DFT results

Calculations on BeTe in F-43m with r²SCAN0 yield a calculated direct gap E_g,dir of 5.403 eV. Experimentally, it has a smallest direct gap of 4.1 eV (zinc blende, 300 K, optical reflection).
Calculations on ScGaAl2N4 in Cmmm with hybrid DFT (HSE06) yield a calculated direct gap E_g,dir of 3.577 eV.
Calculations on triclinic AgAuBr₂Cl₂ in P-1 ((001) biaxial strain, ε_∥ = -4.5%, ε_⊥ = 0) with DFT-LDA yield a calculated direct gap E_g,dir of 0.146 eV.
Calculations on monoclinic Rb₂Zn₂OSe₂ in C2/m (uniaxial [100] strain of +2%) with DFT-LDA yield a calculated direct gap E_g,dir of 1.775 eV.
Calculations on trigonal SrInAs in P3m1 with hybrid DFT (HSE06) yield a calculated direct gap E_g,dir of 0.750 eV.
With DD-PBE0, we obtain for Ba4PCl5 in Immm a calculated direct gap E_g,dir of 3.375 eV.
With r²SCAN50, we obtain for alpha-magnesium sulphate a calculated direct gap E_g,dir of 11.66 eV.
With evGW0@r²SCAN, we obtain for tetragonal IrTaO₄ in I4₁md a calculated direct gap E_g,dir of 2.347 eV.
Calculations on monoclinic Tl₂HSeBr in P2₁/m ((001) in-plane biaxial strain of +1.2%) with hybrid DFT (HSE06) yield a calculated direct gap E_g,dir of 2.275 eV.
Calculations on rhombohedral ordered Cd₀.₇₅Hg₀.₂₅Se in R3m with DD-r²SCANH yield a calculated direct gap E_g,dir of 1.017 eV.
With hybrid DFT (HSE06), we obtain for orthorhombic YScInN₃ in Imm2 a calculated direct gap E_g,dir of 2.746 eV.
Calculations on Cu2CdHfSe2Te2 in Fmm2 (-0.5% biaxial strain in the (001) plane) with hybrid DFT (HSE06) yield a calculated direct gap E_g,dir of 1.701 eV.